DFT results

| compound | space group | system | functional | remark | result |
|---|---|---|---|---|---|
| Si0.5Ge0.5(100)-(2×1) with one H on each dimer atom, then O added at 6.5 per nm² | - | recoil ejection of SiH from the surface, single-trajectory MD, 19.42 eV recoil of the whole SiH group along the outward surface normal, 3 Si-O bonds to the surface, Si 1.21 Å below the highest atom, 1.22 nm² cell, 0 K, departing fragment including ligands taken along by the kicked atoms and excluding any that broke off | r²SCAN molecular dynamics | - | magnetic moment within the departing fragment's atomic spheres (at 4.81 fs) 0.00 μB; magnetic moment within the departing fragment's atomic spheres (at 9.77 fs) 0.00 μB; magnetic moment within the departing fragment's atomic spheres (at 16.8 fs) 0.22 μB; magnetic moment within the departing fragment's atomic spheres (at 25.07 fs) 0.32 μB; magnetic moment within the departing fragment's atomic spheres (at 47.26 fs) 0.30 μB |
| W36Si54C10 in amorphous form | - | melt-quenched, static structure | PBEsol + Kubo-Greenwood | the same calculation in r2SCAN missed its lab check on glasses; glasses richer in Si come out far too low; a learned potential made the glass | residual resistivity 241 μΩ cm |
| germanium at the coincidence-lattice interface of copper (111) with the oxygen-terminated (0001) face of α-quartz SiO2 | - | interfacial solute density of one atom per 0.66 nm², 4:1 surface cells in coincidence at 0°, SiO2 side strained by 2.8% and 2.8% | PBEsol | the same calculation in r2SCAN missed its lab check; an idealized interface, with no sites tried inside the SiO2; the conductor would break within itself first; the bare oxygen-rich face may have a lower form | Rice-Wang change in the work of separation per solute atom (negative if embrittling) (solute on the Cu fracture surface) -0.65 eV |
| cobalt disilicide (CoSi2) | #225 | Hf diffusion via vacancies, starting from Hf_Co + V_Co, lowest-energy pair with Hf moved to the Si site | r2SCAN | a structure wasn't relaxed in its final electronic state | Bader charge of Hf (in the lowest state) 1.55 e; magnetic moment of Hf (in the lowest state) 0 μB; relaxation volume (in the lowest state) 11.4 Å³; shortest Hf-Co distance (in the lowest state) 2.52 Å; shortest Hf-Si distance (in the lowest state) 2.60 Å |
| amorphous SiO2 slab bearing 4.1 OH per square nanometer of surface | - | band of the torsion of OH bonded to Si (mixed with the motion of the slab's own bonds; skeletal bend at Si bonded to four O; one mode per cell) at the reacting site before the step O-H* + (O)2Hf(C5H5)(NMe2)* → (O)3Hf(C5H5)* + HNMe2 (earlier: HfCp(NMe2)3 binds at O-H and loses NMe2 as HNMe2, then the grafted group loses NMe2 as HNMe2 to another O-H), 1.5 nm² per periodic cell | PBEsol | not checked against measurements; one small patch, and a learned potential made the glass; less sure, as it couples to atoms that were held | infrared intensity (per cell, field normal to the surface) 1.8 km/mol |
| amorphous 3:2:1 indium-gallium-zinc oxide | - | Zn atom (bonded to 4 O; 3.98 Å from the defect) at an O vacancy (charge +2; the missing O was bonded to 1 In and 2 Ga; nearest metals In at 2.3 Å, Ga at 2.3 Å, Ga at 2.4 Å, In at 2.9 Å and In at 3.4 Å) | HSE06 on r²SCAN geometries | such values missed their lab check; a learned potential made the glass; includes a lasting rearrangement of the glass | quadrupole coupling C_Q of ⁶⁷Zn 26.5 MHz |
| SiMe3(NMe2) adsorbed on fluorinated anatase TiO2(001), with 4.7 terminal F per nm² | - | coverage 0.78 per nm², intact | HSE06-D3//r²SCAN+rVV10 | not checked against measurements; the real surface's reconstruction is left out | adsorption energy (negative if bound) -1.26 eV |
| amorphous Ga-Zn oxide (Ga:Zn = 1:2) | - | H atom (of a hydroxyl; nearest O at 0.970 and 2.91 Å; its O has Ga at 2.02 Å (which has 4 O), Zn at 2.03 Å (4 O), Zn at 2.24 Å (5 O); H at 1.88 Å) at an O vacancy holding two H (charge +2; as one H on metal and a hydroxyl; the missing O was bonded to 1 Ga and 3 Zn; nearest metals Ga at 1.7 Å, Zn at 2.3 Å, Zn at 2.8 Å, Zn at 3.0 Å and Zn at 3.4 Å) | LAK on r²SCAN geometries | such values missed their lab check, which had only other elements; a learned potential made the glass | quadrupole coupling C_Q of ²H 0.288 MHz; field-gradient asymmetry η 0.02 |
| dissociation of adsorbed CHCO into adsorbed CHC and O on Rh(100) | - | - | rev-vdW-DF2 | this method missed its lab check | activation barrier from the adsorbed reactant 1.77 eV |
| Ni at the Σ = 9 (114)[1-10] symmetric tilt grain boundary in bcc W | - | occupying W lattice sites, 4.69 solutes per nm² | PBEsol+SOC + Landauer transport | the same calculation in r2SCAN missed its lab check on pure metals' clean boundaries; the functionals differ widely on the added resistance; may not be converged | specific resistance added to the clean boundary's 0.17 fΩ m²; specific resistance 1.77 fΩ m²; mean electron reflection probability 58.8 %; Landauer conductance per area 0.3325 ×10¹⁵ S/m² |
| AlF2I on Al-terminated D0₂₃-ZrAl3(110) | - | - | rev-vdW-DF2 | this method missed its lab check | adsorption energy (negative if bound) -2.43 eV; formation energy (against Al(s), HF(g), HI(g) and H2(g)) -5.81 eV |
| gas-phase silylation reaction ScBr3 + SiHCl3 → Sc(SiCl3)Br2 + HBr | - | - | PBE0-D3(BJ)//ωB97X-D3(BJ) | not checked against measurements; an atom bridges the metal and another atom in the product | reaction enthalpy at 298 K 140.4 kJ/mol |
| W adatom on Ir(110) | - | - | transition-state theory on PBEsol | the same calculation in r2SCAN+rVV10 missed its lab check on barriers | rate per path of hopping in the second easiest direction (25 °C) 1e-25 s⁻¹; rate per path of hopping in the second easiest direction (100 °C) 3e-18 s⁻¹; rate per path of hopping in the second easiest direction (250 °C) 9.8e-10 s⁻¹; rate per path of hopping in the second easiest direction (400 °C) 5.1e-05 s⁻¹ |
| arsenic dangling bond with three Ga neighbours plus an added Cl atom, near the interface of a HfO2 on GaAs(110) stack | - | in GaAs, 1.1 Å from interface 2 (lower (110) face of GaAs, against HfO2) | HSE06 | one site in one model; the passivant doesn't stay bonded at the defect; the defect moves or rebonds away from this site; its depth differs with its charge | net spin moment (charge state -2) 0.00 μB; length of the Cl atom's shortest bond, to Hf (charge state -2) 2.561 Å; intrinsic atomic orbital (IAO) charge of the Cl atom (charge state -2) -0.30 e |
| reactant complex of the gas-phase insertion MoCp2Cl2 + SiH2 → Mo(SiH2Cl)Cp2Cl | - | spin multiplicity 1 | PW6B95-D3(BJ)//ωB97X-D3(BJ) | not checked against measurements | enthalpy at 298 K relative to the separated reactants -113.7 kJ/mol |
| Ta5N6 | #193 | Sb interstitial (Sb_i) | optB86b-vdW on r²SCAN geometries | not checked against measurements; it pushes an atom of Ta off its site | solution energy (against bulk Sb) 6.79 eV |
| Ge(100)-(2×1), with one SH and one H on each dimer, and every SH on the same side of the row | - | Cl atom (in Cl3Hf; bonded to Hf; Cl-Hf 2.30 Å) of the adsorbed product of the step S-H* + HfCl4 → S-HfCl3* + HCl, coverage 0.78 per nm² | r²SCAN+rVV10 | the product may have lower forms | height above the adsorbate-free surface's top heavy atom 2.9 Å |
| atomic H adsorbed on Si-terminated tetragonal WSi2(112) precovered with 9.6 CO per nm² | - | 1.24 nm² cell | rev-vdW-DF2 | the surface itself rearranges; the layer rearranges into a lower form than its reference; the search may have missed a lower arrangement of the layer; may include a further rebuilding of the surface; the layer is metastable | net Bader charge on the adsorbate -0.57 e; work function change on adsorption 0.08 eV; highest harmonic wavenumber of the adsorbate 2121 cm-1 |
| A-type lanthanum(III) oxide | - | vacancy–Hf complex (VO–HfLa), charge -3, spin 1, on the O site with 4 La at a mean 2.39 Å, about Cs symmetry, nucleus: Hf with 3 O at 2.04 Å, part of the defect, 3.44 Å from the atom with the most spin | r²SCAN on HSE06 geometries | the ground state is unsure | net spin on the atom (in its Voronoi cell) 0.102 electrons |
| amorphous HfO2 with 6.7 OH per nm² | - | Si atom (bonded to 3 H and Cl, and to O of the surface) of intact adsorbed SiH3Cl, coverage 0.84 per nm² | PBEsol ΔSCF on r²SCAN+rVV10 geometries | its lab check passed, but had no case like this; one small patch, and a learned potential made the glass; at best metastable, as a reacted form is lower | core-level Si 2p3/2 binding energy (from the vacuum level of the adsorbate-free surface, calibrated to one measured line) 105.55 eV |
| MgO | Fm-3m | N on O's site next to Ti on Mg's site, charge 0, spin 1/2, about C4v symmetry | r²SCAN on HSE06 geometries | - | net spin on all the Mg atoms 0.01 electrons; net spin on all the N atoms -0.04 electrons; net spin on all the O atoms 0.12 electrons; net spin on all the Ti atoms 0.90 electrons |
| lone Mo adatom on the Zr-alloyed Al(111) surface, with Zr in 25% of top-layer sites | - | - | transition-state theory on r²SCAN+rVV10 | not checked against measurements; the adatom is metastable, as it's lower once it enters or rearranges the surface; functionals disagree on its spin; the added element's arrangement is assumed | rate per path of hopping in the easiest direction (25 °C) 1.7e+10 s⁻¹; rate per path of hopping in the easiest direction (100 °C) 4.7e+10 s⁻¹ |
| the reaction AlH(CH2CHCH2)* → Al(CH2CHCH2)* + H* on Al-terminated Ni2Al3(10-11) | - | - | harmonic transition-state theory on RPBE//rev-vdW-DF2 | - | log10 of the forward rate constant in s⁻¹ (200 °C) 10.1; log10 of the forward rate constant in s⁻¹ (300 °C) 10.6; log10 of the forward rate constant in s⁻¹ (400 °C) 11.1; log10 of the backward rate constant in s⁻¹ (300 °C, per site at unit coverages) 10.8 |
| hydrolytic cleavage of the Si–O bond in aqueous SiH3-OH | - | 3 additional explicit water molecules, pure water, associative mechanism | r²SCAN-D4/SMD//B3LYP-D4 | this method missed its lab check | Gibbs energy of the reactant complex relative to the separated reactants (25 °C) 8.0 kJ/mol; Gibbs energy of the intermediate relative to the separated reactants (adduct, 25 °C) 79.4 kJ/mol; Gibbs energy of the product complex relative to the separated reactants (25 °C) 7.9 kJ/mol |